Simulation summary

orthorhombic Zr3HfCN3 in Amm2 by r²SCAN → ρ 8.615 g/cc, avg. NN distance rNN 2.280 Å, unit-cell parameter a 3.254 Å, unit cell dimension b 6.518 Å, lattice constant c 9.201 Å, mean bond length between the Hf site and its 6 nearest neighbours 2.276 Å
cubic Ca2PdAu in Fm-3m, +1% equibiaxial strain in (110) by GGA-PBEsol → cell volume per atom 22.1 A^3/atom
orthorhombic Mg3PbSe4 in Pmmm by PET-OMat-S (machine-learned potential) → arithmetic mean of the Voigt and Reuss shear moduli 33.02 GPa, Hill-averaged Young's modulus 82.33 GPa, Hill-averaged Poisson ratio 0.247, longitudinal wave speed cL in a polycrystal 4.319 km/s, speed of sound (shear waves, polycrystal) 2.504 km/s, Debye temperature from elastic constants 288.9 K
tetragonal LaRu2GeP in I4mm, +2% equibiaxial strain in (001) by SevenNet-0 (machine-learned potential) → cell volume per atom 18.7 A^3/atom